Calculated properties

SrCd2Si2 (P-3m1) / PBEsol / calculated bandgap energy: 0.00 eV